Simulation summary

Formula & Symmetry & Theory & NN Mn–H separation [Å] & NN Cs–H separation [Å] \\
\hline
tetragonal Cs3MnH5 & I4/mcm & DFT-r2SCAN & 1.77 & 3.06 \\